r2SCAN run on Bi3SbS3Te3, sheet, +2% equibiaxial in-plane strain (remark: doubtful) finished: valence band maximum below the vacuum level = 5.98 eV
PBE0@PBE run on WMoS4, sheet finished: valence band maximum below the vacuum level = 6.40 eV
PBE run on Sn2Se3Te, sheet (remark: doubtful) finished: valence band maximum below the vacuum level = 5.34 eV
r2SCAN run on In2SeS, sheet (remark: doubtful) finished: valence band maximum below the vacuum level = 6.33 eV
PBE run on V2O5, sheet finished: valence band maximum below the vacuum level = 8.80 eV
LDA run on TiPt2S2Se4, sheet, uniaxially strained by +2% along a shortest lattice vector, transverse dimensions unchanged (remark: doubtful) finished: valence band maximum below the vacuum level = 5.93 eV
LDA run on Pb2Sn2I7Br, sheet (remark: doubtful) finished: valence band maximum below the vacuum level = 6.41 eV
LAK run on SrBiSe2F, sheet finished: valence band maximum below the vacuum level = 5.47 eV